Calculated properties

| compound | space group | case | method | remark | result |
|---|---|---|---|---|---|
| non-crystalline GeO2 | - | reaction Ge-O + NH3 → Ge-NH2 + H-O of one molecule with one Ge-O bond, for one representative 1.77 Å Ge–O bond, attacked Ge coordinated by 4 O, leaving O by 2 Ge, Ge–O–Ge angle 113° | r²SCAN on r²SCAN+rVV10 geometries | barely checked against measurements; a learned potential made the glass; other bonds change too; probably about 0.2 eV too low, to judge by coupled cluster on molecules; the attacked bond doesn't fully break | transition-state energy (relative to the free gas and the empty glass) 1.18 eV |
| wet-etch step in which aqueous HF2⁻ breaks the Si-O bond of the SiO2 cluster model Si(OSiH3)(OH)2-OSiH3 | - | no added explicit water, 1 mol L⁻¹ etchant, associative reaction path | ωB97M-V/C-PCM//B3LYP-D4 | this method missed its lab check; the change with temperature is unreliable; with so few waters the barrier may be far off | log10 of the Eyring rate per bond in s⁻¹ (80 °C, 1 mol/L of etchant) 6.7 |
| Al substituting for Co at the coincidence interface of Si-terminated CoSi2(111) with bcc Ta(110) | - | substituting for Co 1.2 Å from the interface plane, one solute atom per 1.22 nm², matched at 5:8 surface cells, rotated by 24.7°, Ta strained by 0.5% and -1.5% | r2SCAN | not checked against measurements; an idealized interface, with no sites tried inside the Ta | segregation energy from a substitutional site in bulk CoSi2 (negative if bound) -0.23 eV |
| α-cristobalite SiO2(101) slab bearing 4.9 single silanols (≡Si-OH) per square nanometer of surface | - | band of the umbrella of CH3 bonded to O (one mode per cell) at the reacting site after the step O-H* + Hf(MeCp)2Me(OMe) → O-Hf(MeCp)Me(OMe)* + MeCpH, 1.6 nm² supercell | PBEsol | not checked against measurements; the product may have lower forms; rough, from few k-points | infrared intensity (per cell, summed over both in-plane directions) 1.8 km/mol |
| rhombohedral ZnInGaO4 | R3m | Er_{Zn} center, ordered host, 1×10²⁰ defects per cm³ in charge state +1, excluding free-carrier scattering | PBEsol (partly with r²SCAN force constants) + T-matrix and Boltzmann transport | the same calculation in r2SCAN missed its lab check on dopants that give free carriers; the defect's scattering is probably a little low; the real, disordered material conducts heat much less well | mean phonon-defect scattering rate from the force-constant change alone (0.5 THz) 0.037 ns⁻¹; mean phonon-defect scattering rate from the force-constant change alone (1 THz) 0.60 ns⁻¹; mean phonon-defect scattering rate from the force-constant change alone (1.5 THz) 4.5 ns⁻¹ |
| reaction Rh(acac)(cod)* → Rh(CH3C(O)CHC(CH2)O)(cod)* + H* on Rh(111) precovered with 11.4 Al per nm² | - | 1.57 nm² cell, acac: acetylacetonate, cod: 1,5-cyclooctadiene | rev-vdW-DF2 | this method missed its lab check on clean surfaces' barriers; the layer has a lower arrangement that the search missed; the surface itself rearranges; the search may have missed a lower arrangement of the layer; it binds differently on the clean surface | energy of the transition state less that on the clean surface, both relative to the gas -0.38 eV |
| CH3N(C)CHCHO adsorbed on Co(0001) | - | - | rev-vdW-DF2 | - | shortest bond from adsorbate C to surface Co 1.85 Å; shortest bond from adsorbate O to surface Co 1.95 Å; longest C-N bond length within the adsorbate 1.47 Å; C-C bond length within the adsorbate 1.36 Å; C-O bond length within the adsorbate 1.35 Å |
| zinc-blende GaAs | F-43m | Se on As's site next to a vacancy of Ga, charge -1, spin 1/2, about Cs symmetry, nucleus: As with 4 Ga at 2.45 to 2.47 Å, 4.15 Å from the atom with the most spin, mean of 2 alike | DD-PBE0 on HSE06 geometries | probably depends on the cell's size | net spin on the atom (in its Voronoi cell) 0.025 electrons |
| monoclinic ZrO2 | - | (Sr_{Zr}–F_{O}) defect complex, charge -1, on the O site with 3 Zr at 2.05 to 2.16 Å, atom: O with 2 Zr at 1.95 to 2.05 Å and 1 Sr at 2.28 Å, 2.3 Å from the defect | HSE06 ΔSCF on r²SCAN geometries | such values missed their lab check | core-level O 1s binding-energy shift (relative to the same site in the perfect crystal) -0.62 eV; core-level O 1s binding-energy shift (relative to the mean over O's sites in the perfect crystal) -0.87 eV |
| gas-phase dissociation Te(NH2)(NHtBu) → Te(NHtBu) + NH2 | - | - | B2GP-PLYP-D3(BJ)//ωB97X-D3(BJ) | not checked against measurements | bond dissociation energy at 0 K 2.18 eV |
| amorphous In-Zn oxide (In:Zn = 1:1) | - | O atom (neighbours Zn at 1.90 Å (which has 4 O), Zn at 1.97 Å (4 O), Zn at 2.01 Å (4 O), In at 2.07 Å (5 O); 2.3 Å from the defect) at an O vacancy (charge +2; the missing O was bonded to 2 In and 2 Zn; nearest metals In at 2.2 Å, Zn at 2.3 Å, Zn at 2.5 Å, In at 2.7 Å and Zn at 2.9 Å) | r²SCAN with a full core hole | such values missed their lab check; a learned potential made the glass; includes a lasting rearrangement of the glass | shift of the onset of the O K-edge absorption (relative to the same atom without the defect) 0.42 eV; shift of the centroid of the O K-edge absorption (relative to the same atom without the defect) -0.04 eV |
| monoclinic Ga2O3 | - | (V_{Ga}–Ca_{Ga}) defect complex, Ga sites with 4 O ligands, mean bond length 1.84 Å, and 6 O ligands, mean bond length 2.00 Å, net spin moment 2 μB when the charge is 0 and 1 μB when it is -1 | HISS | the same atoms are lower as another defect; such values missed their lab check | emission width at 0 K (electron capture at charge 0) 0.60 eV |
| indium gallium oxide (amorphous, 3 In per 1 Ga) | - | O atom (bonded to 4 In; 3.97 Å from the defect) at interstitial H (charge +1; as a hydroxyl; nearest metals Ga at 2.5 Å, In at 2.5 Å, Ga at 2.7 Å, In at 2.7 Å and Ga at 3.0 Å) | r2SCAN | not checked against measurements; a learned potential made the glass; includes a lasting rearrangement of the glass; without the cell's charged background, about 0.2 eV higher per unit of positive charge; with the core hole its sign may differ | initial-state O 1s binding-energy shift (relative to its element's mean in the defect-free film) -0.28 eV; initial-state O 1s binding-energy shift (relative to the same atom without the defect) 0.04 eV |
| one O2 molecule on free-standing monolayer 1H-MoS2 with one Mo vacancy | - | dissociated, chemisorbed | r²SCAN+rVV10 | one such state, which may not be the lowest | largest displacement of an atom of the sheet 0.51 Å; net spin moment 2 μB |
| reaction Ru(EtCp)2* → Ru(cyclo[C(CHCH3)CHCHCHCH])(EtCp)* + H* on Al-terminated RuAl(100) precovered with 13.6 H per nm² | - | 1.61 nm² surface supercell | harmonic transition-state theory on rev-vdW-DF2 | this method missed its lab check on clean surfaces' barriers; any barrier to entering the layer is left out; may be too fast, as any rise to the separated fragments isn't counted | log10 of the reaction probability per collision from the gas (300 °C, if the layer doesn't block it) -0.7 |
| clean Al(111) | - | ordered monolayer of the phosphonic acid C4H11O3P (R-PO(OH)2 → RPO3* + H2, R = butyl) | optB88-vdW on rev-vdW-DF2 geometries | this kind of calculation missed its lab check; at one density or more, the molecules pull a cation off the surface, and may etch it | packing density with the lowest energy per molecule (out of 3.63, 4.15 and 4.84) 4.84 molecules/nm² |
| amorphous oxide with a metal composition of In:Ga:Zn = 3:2:1 | - | O atom (bonded to 2 In and 2 Ga; 2.65 Å from the defect) at an O vacancy holding one H (charge +1; as H on metal; the missing O was bonded to 1 In, 1 Ga and 2 Zn; nearest metals In at 2.0 Å, Zn at 2.1 Å, Zn at 2.3 Å, Ga at 2.5 Å and In at 3.6 Å) | r2SCAN | such values missed their lab check; a learned potential made the glass; includes a lasting rearrangement of the glass | quadrupole coupling C_Q of ¹⁷O 4.81 MHz; field-gradient asymmetry η 0.54 |
| clean (001)-oriented monoclinic HfO2 surface | - | Ge atom (bonded to 4 H) of intact adsorbed GeH4, adsorbed at a surface density of 0.95 × 10¹⁴ per cm² | r²SCAN on r²SCAN+rVV10 geometries | the surface is metastable, as it has a lower form; at best metastable, as a reacted form is lower | Bader charge of Ge (ground state) 1.33 e; Bader charge of Ge (with the core hole, counting its charge) 1.37 e; adsorbate's gain of Bader electrons with the core hole (which overstates the charge transfer) 0.16 |
| Ga-for-Si substitution near the interface of a-SiO2 capping a-InGaZnO4 (model 2) | - | site in the amorphous SiO2 film, 0.6 Å off interface 1, CN = 4 (O) | HSE06 | one site in one model; this method missed its lab check | transition level above valence band of amorphous InGaZnO4 (0/-1) 0.91 eV; transition level below conduction band of amorphous InGaZnO4 (0/-1) 1.72 eV; transition level above valence band of amorphous SiO2 (0/-1) 2.34 eV; transition level below conduction band of amorphous SiO2 (0/-1) 5.13 eV |
| non-crystalline In2O3 | - | reaction In-O + H2 → In-H + H-O of one molecule with one In-O bond, one typical site: 2.23 Å bond, attacked In with 6 O neighbors, leaving O with 4 In neighbors, angles to the bond 101°, 103° and 114° | r²SCAN on r²SCAN+rVV10 geometries | the same calculation in r2SCAN+rVV10 missed its lab check on reaction energies; a learned potential made the glass; other bonds change too; the search is unsure in glasses with a metal; reducing the cations instead may be far more favourable | reaction energy (from the free gas and the empty glass, negative if favourable) 1.14 eV |
| interstitial oxygen in amorphous indium zinc oxide (In:Zn = 1:3) | - | charge 0, as a peroxide ion, with O bonded to Zn at 2.01 Å, Zn at 2.09 Å, In at 2.21 Å, and O bonded to Zn at 1.97 Å, In at 2.15 Å | r2SCAN | a learned potential made the glass | O-O bond length 1.464 Å; highest harmonic wavenumber of the defect's atoms, with the host held 904 cm-1; mean Bader charge of that O -0.70 e |
| near-interface H_i at the GaN(0001)/pseudomorphic Al0.5Ga0.5N interface | - | 6.3 Å into Al0.5Ga0.5N from interface 1, Ga-face (0001) GaN against Al0.5Ga0.5N, bonded to 1 Ga + 1 N at charge +1 and to 2 Al + 1 Ga at charge -1 | r2SCAN | one site in one model; shallow levels aren't counted; its depth differs with its charge | stable charge with the Fermi level at the VBM of GaN 1 e; stable charge with the Fermi level at the CBM of GaN -1 e |
| sapphire (Al2O3) | - | (Ge_{Al}–Cl_{O}) defect complex, charge -1, spin 1/2, about C1 symmetry, nucleus: O with 4 Al at 1.86 to 1.99 Å, 2.81 Å from the atom with the most spin | r²SCAN on HSE06 geometries | in a test radical the isotropic part was over 25% off the all-electron value | isotropic ¹⁷O hyperfine coupling a -57.8 MHz; axial ¹⁷O hyperfine coupling b (A∥ = a + 2b) -5.59 MHz |
| freestanding rutile-type TiO2 (P42/mnm) nanosheet with (110) faces and a thickness of 6 cation layers | - | 2×1 surface cell, unpassivated surfaces, 2 In_Ti and 1 V_O per 38 Å² supercell, dopants in the first (outermost) cation layer | one-shot HSE06 on r²SCAN+rVV10 orbitals and geometries | the same calculation in r2SCAN+rVV10 missed its lab check | segregation energy from the film's middle (negative if favorable) -0.346 eV per In |
| β-Si3N4(0001) (OH: 6.0 nm⁻², NH: 6.0 nm⁻²) | - | etch step (*N)2(*NH)Si(OH) + HF(g) + H2O(g) → (*N)(*NH)SiF(OH) + *NH + H2O(g) (HF breaking the Si-N back bond (to *N), with H2O as the proton's relay), 1.50 nm² supercell | HSE06-D3(BJ)//r²SCAN+rVV10 with a CCSD(T) cluster correction | r2SCAN+rVV10 missed its lab check on barriers; a higher saddle may lie on the way; the saddle covers only a later part of the step; the surface is metastable, as it has a lower form | activation barrier (from the adsorbed state) 1.44 eV; transition-state energy (relative to the separated reactants) 0.38 eV; overall barrier (largest rise from any state to a later one, desorption included) 1.44 eV |
| w-AlN | - | (Hf_{Al}–C_{N}) defect complex, charge +1, spin 1/2, about C3v symmetry, nucleus: Al with 3 N at 1.87 to 1.89 Å and 1 C at 1.97 Å, 1.97 Å from the atom with the most spin, mean of 3 alike | HSE06 | the isotropic part lacks core polarization | isotropic ²⁷Al hyperfine coupling a -23.6 MHz; axial ²⁷Al hyperfine coupling b (A∥ = a + 2b) 1.85 MHz |
| Th diffusion along the coincidence interface of Ir(111) with two sheets of graphene | - | graphene strained by -0.5% and -0.5% to fit a 13:16 surface-cell match at 13.9° rotation | RPBE+D4 | the same calculation in r2SCAN missed its lab check; an idealized interface; its electronic state is unsure; its dispersion energy is unsure | migration barrier of the pair of substitutional Th and a vacancy on Ir sites (along [-101]) 2.44 eV; migration barrier of the pair of substitutional Th and a vacancy on Ir sites (along [1-21]) 2.44 eV; migration barrier of the Th interstitial or interstitialcy (along [-101]) 2.49 eV; migration barrier of the Th interstitial or interstitialcy (along [1-21]) 2.49 eV |
| bare InAs(111)B-(2×2) | - | reaction PH3(g) → PH2* + H* (dissociative adsorption) at two atoms of one trimer (bare As and bare As), surface cell area 1.92 nm² | r²SCAN+rVV10 | this method missed its lab check on barriers | activation barrier (from the adsorbed state) 2.23 eV; transition-state energy (relative to the separated reactants) 1.90 eV; overall barrier (largest rise from any state to a later one) 2.23 eV |
| hexagonal Re | P6_3/mmc | Pt_Re at the (0001) I2 stacking fault | r2SCAN | not checked against measurements | segregation energy (on the site nearest the fault plane, negative if bound) 0.310 eV; segregation energy (on the lowest site near the fault, negative if bound) 0.010 eV |
| Si(OH)3-Si(SiH3)(GeH3)2 + HF reaction in water (Si-Si cleavage, SiGe cluster model) | - | microsolvated by 3 extra waters, 1 mol/L etchant, associative route | LC-ωPBE-D3(BJ)/SMD//B3LYP-D4 | this method missed its lab check | Gibbs energy barrier at 25 °C (largest rise from the reactants or any minimum reached first) 74.4 kJ/mol; log10 of the Eyring rate per bond in s⁻¹ (25 °C, 1 mol/L of etchant) -0.2 |
| dissociation of adsorbed Zn(C2H5)(dmap) into adsorbed Zn(C2H5) and adsorbed dmap on Ni(111) | - | dmap: 1-dimethylamino-2-propoxide | r²SCAN+rVV10//rev-vdW-DF2 | the same calculation in rev-vdW-DF2 missed its lab check | activation barrier from the adsorbed reactant 0.29 eV; energy of the transition state relative to the gas-phase reactant -2.54 eV |
| reaction Ir(Cp)* + O* → Ir(cyclo[CCHCHCHCH])* + OH* on Ir(100) | - | - | r²SCAN+rVV10//rev-vdW-DF2 | this method puts whole depositions too far uphill; an adsorbate's ring lies on the surface, and has nearly left its metal | reaction energy (each species adsorbed separately) 0.04 eV |